First-principles data

Compound & Symmetry & System & Method & Calculated energy band gap [eV] \\
\hline
FeCoPd$_4$Ni$_{10}$ & C2/m & +1% uniaxial strain along [010], other dimensions held & HSE06 & 0.00 \\
ordered InP$_{0.5}$As$_{0.5}$ & P$\bar{4}$m2 & - & GLLB-SC & 0.58 \\
VTe2 & P63mc & +2.25% biaxial strain in the (0001) plane & HSE06 & 0.00 \\
FePd2Zn & I4/mmm & spins parallel & PBEsol & 0.00 \\
ordered Mg$_{0.25}$Cd$_{0.25}$Hg$_{0.5}$Se & P3m1 & - & PBEsol & 0.00 \\
MoOs3 & Pmmn & +1.5% biaxial strain in the (100) plane, other dimensions held & r²SCAN & 0.00 \\
Pb4Sn2S3Se3 & Cm & - & HSE06 & 0.59 \\
RuNi$_4$Si$_5$ & Cmmm & - & PBEsol & 0.00 \\